Calculated properties

A Zn atom (bonded to 4 O at 1.92 to 2.18 Å) in low-density a-InGaZnO4 model with ρ = 5.24 g·cm⁻³ (sample 4, generated by quenching, no defect introduced) was studied in HSE06 on r2SCAN geometries (remark: such values missed their lab check; a learned potential made the glass), where its ⁶⁷Zn NMR quadrupolar coupling parameter C_Q equals 32.3 MHz.